Simulation summary

When MgNi2Cu3 in P6/mmm is calculated with MS-PBEl, the DOS near E_F (about ±0.4 eV) is 0.725 states/eV per atom. We ran HISS on the point defect In_Pt in L12 Fe3Pt in Pm-3m (1 in 8) (remark: doubtful: the cells may be in different spin or electronic states, so their differences needn't come from the stated change) and found that its DOS near E_F (about ±0.4 eV) is 0.218 states/eV per atom, its spin polarization near E_F is -0.21 %, its total spin moment per cell is 77.66 μB and its maximum site-projected spin moment is 3.327 μB. When the point defect Sn_Mg in Cu3Ga2Mg in P63/mmc (1 in 6) is calculated with mBEEF, the DOS near E_F (about ±0.4 eV) is 0.290 states/eV per atom. We ran HSE on the neutral point defect Mn_P in MnMoP2 in P63/mmc (32-atom cell) and found that its DOS near E_F (about ±0.4 eV) is 0.323 states/eV per atom, its spin polarization near E_F is -37.08 % and its maximum site-projected spin moment is 3.520 μB. We ran r²SCAN on Tl substituting for Hg in Cu2HgGeSe2Te2 in C2 (1 in 4) and found that its DOS near E_F (about ±0.4 eV) is 0.112 states/eV per atom. We ran r²SCAN on the neutral point defect Ge_Co (next to 8 Co, 2 Ge and 3 Si) in Co4GeSi in Pmc21 (24-atom cell) and found that its DOS near E_F (about ±0.4 eV) is 0.568 states/eV per atom, its spin polarization near E_F is -23.71 %, its total spin moment per cell is 10.36 μB and its maximum site-projected spin moment is 1.410 μB. When the point defect Hf_Ti in C4Nb4TiW in P-1 (1 in 4) is calculated with OFR2, the DOS near E_F (about ±0.4 eV) is 0.417 states/eV per atom. We ran GGA-PBEsol on the neutral point defect Pd_Fe (site 1 of 3) in Fe3Ni4Pd in Pmma (32-atom cell) and found that its DOS near E_F (about ±0.4 eV) is 0.872 states/eV per atom, its spin polarization near E_F is -51.02 %, its total spin moment per cell is 41.68 μB and its maximum site-projected spin moment is 2.829 μB. When Hf2N5TiZr2 in I4mm is calculated with GGA-PBEsol, the DOS near E_F (about ±0.4 eV) is 0.357 states/eV per atom. When the neutral point defect V_Ag (site 3 of 3) in Ag3Au4Bi in Pmma (32-atom cell) is calculated with GGA-PBEsol (remark: doubtful), the DOS near E_F (about ±0.4 eV) is 0.281 states/eV per atom. We ran GGA-PBEsol on Au5Cu4Pd in Cmmm and found that its DOS near E_F (about ±0.4 eV) is 0.280 states/eV per atom, its modulus of rigidity (Hill average) is 45.31 GPa, its aggregate Young's modulus Y (VRH) is 125.1 GPa, its highest Γ-point phonon frequency of the simulation cell is 216.6 cm-1, its ΔH_mix relative to Au3Cu2 (I4/mmm) and Pd3Cu2 (I4/mmm) is -27.59 meV per atom and its Poisson's ratio (Hill) is 0.381. When the point defect B_C in C2SiTi3 in P63/mmc (1 in 16) is calculated with GGA-PBEsol, the DOS near E_F (about ±0.4 eV) is 0.292 states/eV per atom. We ran r2SCAN+D3(BJ)-ATM on CuPd2Sn in P4/mmm and found that its DOS near E_F (about ±0.4 eV) is 0.387 states/eV per atom. We ran rVV10 on an isolated sheet of HfS2Te2V and found that its DOS near E_F (about ±0.4 eV) is 0.604 states/eV per atom, its spin polarization near E_F is 67.79 % and its maximum site-projected spin moment is 1.337 μB. When the point defect K_Ba in BaCuGe3 in I4mm (1 in 5) is calculated with r²SCAN, the DOS near E_F (about ±0.4 eV) is 0.256 states/eV per atom. When the neutral point defect Au_Ni in AuInNiRh in F-43m (32-atom cell) is calculated with r2SCAN+rVV10, the DOS near E_F (about ±0.4 eV) is 0.501 states/eV per atom. We ran GGA-PBEsol on AcLa in P4/mmm and found that its DOS near E_F (about ±0.4 eV) is 1.579 states/eV per atom, its modulus of rigidity (Hill average) is 20.76 GPa, its aggregate Young's modulus Y (VRH) is 49.78 GPa, its Poisson's ratio (Hill) is 0.199, its longitudinal sound velocity v_l (polycrystalline) is 2.619 km/s and its transverse wave speed c_T in a polycrystalline solid is 1.606 km/s. We ran GGA-PBEsol on BaMg2AgIn in Fmm2 and found that its DOS near E_F (about ±0.4 eV) is 0.719 states/eV per atom. We ran r²SCAN on the point defect Si_Al in Al2Pt3Sr in P6/mmm (25% Si) (remark: doubtful) and found that its DOS near E_F (about ±0.4 eV) is 0.296 states/eV per atom. We ran GGA-PBEsol on the neutral point defect V_Al (site 2 of 3) in Al5Cu in P-6m2 (24-atom cell) and found that its DOS near E_F (about ±0.4 eV) is 0.403 states/eV per atom. We ran HSE on the point defect W_Si in B2 RuSi (1 in 16) and found that its DOS near E_F (about ±0.4 eV) is 0.137 states/eV per atom. When In substituting for Si in Zr6FeSi2 in P31m (1 in 6) is calculated with GGA-PBEsol, the DOS near E_F (about ±0.4 eV) is 1.032 states/eV per atom. When BaCa3Sb4Sn2 in C2 is calculated with DFT-LDA, the DOS near E_F (about ±0.4 eV) is 0.411 states/eV per atom. We ran GGA-PBEsol on MgPtNiAl in F-43m and found that its DOS near E_F (about ±0.4 eV) is 0.490 states/eV per atom.